Simulation summary

formula; symmetry; case; method; remark; result; expt.
HfTaCSb; P-6m2; -; HSE03+SOC; -; DOS within ~0.2 eV of E_F 0.302 states/eV per atom; -
Y7ScO4; C2; -; PBEsol; -; bulk modulus 93 GPa; -
ordered Cs2NaP0.5As0.5; P-6m2; -; PBEsol; -; volume 37.9 Å³/atom; -
Zr2TiZn; P4/mmm; -; HSE06; -; elastic Debye temperature θ_D 302.0 K; -
BaCu; R-3m; -; rev-vdW-DF2; -; DOS within ~0.2 eV of E_F 0.653 states/eV per atom; -
In5Zn; Cmmm; -; PBEsol; -; enthalpy of formation 0.06 eV per atom; -
Ga5N4Sb; I-4m2; -; r²SCAN; -; calculated band-gap energy 0.00 eV; -
TiReSn2S8; C2/m; -; LDA; -; DOS within ~0.4 eV of E_F 0.462 states/eV per atom; -
Ba2PdAgC; P4/mmm; -; MACE-MPA-0 (machine-learned potential); -; bulk modulus 41 GPa; -
BaZn2P2; P-3m1; on the lattice of SrZn2P2; HSE06@PBE; -; calculated minimum direct energy gap 1.625 eV; -
RaCaPd2O6; P3m1; -; PBEsol; doubtful: the cell is unstable against strain in DFT; "c11 99.09 GPa; c12 27.95 GPa; c13 20.49 GPa; c33 206.4 GPa; c44 -29.32 GPa"; -
LiScSn2O6; R3; -2.4% uniaxial strain along [0001]; N12; -; calculated band-gap energy 2.97 eV; -
Li2BeSiTe4; I-4; -; PBEsol; -; volume 26.8 Å³/atom; -
Ca4NSbTe; Cmcm; -; PET-OMAD-S (machine-learned potential); -; volume 25.3 Å³/atom; -
CsVS2; C2/c; on the lattice of CsVSe2; PET-OMat-S (machine-learned potential); -; lowest ω_opt(Γ) (< 0 if imaginary) 24.44 cm^-1; -
LaFeF6; Fm-3m; +0.8% biaxial strain in the (110) plane; CAM-B3LYP; -; lowest ω_opt(Γ) (< 0 if imaginary) 25.52 cm^-1; -
WAl2Cu; P4/mmm; -; SG4; doubtful; average electron speed at the Fermi level 5.866 10⁵ m/s; -
L12 FePt3; Pm-3m; -; MVS; not the ground state; net spin moment 1.27 μ_B/atom; FePt3 (disordered, Fm-3m): saturation moment per atom = 1 μB (disordered by plastic deformation, 24.9 at.% Fe)
rhombohedral Ba2BiSbO6; -; -; HSE06; without LO-TO splitting; highest phonon wavenumber at q = 0 (without LO–TO splitting) 701 cm^-1; -
MnSeF; P3m1; +1.5% shear strain between [11-20] and [1-100]; r2SCAN+rVV10; -; "DOS within ~0.2 eV of E_F 0.325 states/eV per atom; average electron speed at the Fermi level 3.208 10⁵ m/s; spin polarisation near the Fermi level 99.98 %; largest local magnetic moment (spin contribution) 3.978 μB; strain energy per atom 0.250 meV per atom; shear stress component 0.328 GPa"; -
L12 Pt3Ag; Pm-3m; +2.4% biaxial strain in the (001) plane; LDA; without LO-TO splitting; highest phonon wavenumber at q = 0 (without LO–TO splitting) 218 cm^-1; -
Na3TeF; Pm-3m; -0.8% biaxial strain in the (001) plane; r²SCAN; -; lowest ω_opt(Γ) (< 0 if imaginary) 114.1 cm^-1; -
Al3B2P5; R3m; -; LDA; -; calculated band-gap energy 0.65 eV; -
Hg3STe2; Cc; -; PET-MAD-S 1.6 (machine-learned potential); -; enthalpy of formation -0.20 eV per atom; -